Calculated properties

BiSe2 (bismuth diselenide) [C2/m, monoclinic], element: Bi by DFT-r2SCAN → average Bi 4f7/2 screening shift 0.29 eV
guanajuatite (bismuth triselenide), element: Bi by DFT-r2SCAN → average Bi 4f7/2 screening shift 0.31 eV